Computed values

Pt11Ge6 in Amm2
functional: DFT (PBEsol)
ρ_calc: 15.96 g/cc
energy above the convex hull of competing phases: 37 meV/atom
density of states at the Fermi energy: 0.21 per eV per atom

PdAsO4 in P2/m
functional: r2SCAN meta-GGA
ρ_calc: 6.49 g/cc
energy above the convex hull of competing phases: 96 meV/atom
cohesive energy per atom: 3.89 eV/atom

Zr4HfMgN6 in R-3m
functional: r2SCAN meta-GGA
ρ_calc: 7.65 g/cc
energy above the convex hull of competing phases: 15 meV/atom
cohesive energy per atom: 6.81 eV/atom
density of states at the Fermi energy: 0.09 per eV per atom

GaRbTe2 in I4/mcm
functional: r2SCAN+rVV10
ρ_calc: 5.08 g/cc
energy above the convex hull of competing phases: -56 meV/atom
cohesive energy per atom: 3.06 eV/atom

AlMnSi in I4mm
functional: r2SCAN meta-GGA
ρ_calc: 5.13 g/cc
energy above the convex hull of competing phases: 30 meV/atom
cohesive energy per atom: 4.12 eV/atom

Be11CaSe12 in P-31m
functional: HSE06 hybrid DFT
ρ_calc: 4.72 g/cc

Ta3Ru2P2 in P4/mmm
functional: r2SCAN meta-GGA
ρ_calc: 12.02 g/cc
energy above the convex hull of competing phases: 327 meV/atom
cohesive energy per atom: 6.60 eV/atom
density of states at the Fermi energy: 0.58 per eV per atom

HfSc2N3 in P-3m1
functional: r2SCAN meta-GGA
ρ_calc: 7.51 g/cc
energy above the convex hull of competing phases: 42 meV/atom
cohesive energy per atom: 6.92 eV/atom
density of states at the Fermi energy: 0.16 per eV per atom